Calculated properties

According to r2SCAN-L, Mg3HfTi2Pd6 (Cmmm, No. 65) has a formation energy from the elements of -0.6 eV/atom.